First-principles data

Q: What does r2SCAN+rVV10 give for Tm-doped m-ZrO₂ (P21/c), 12.5 cat% Tm, with 3.12% compensating O vacancies (stress-free, Zr₂₈Tm₄O₆₂ SQS supercell, one configuration)?
A: The average AIM (Bader) charge of Tm is 2.21 e, the average AIM (Bader) charge of Zr is 2.67 e and the average AIM (Bader) charge of O is -1.35 e.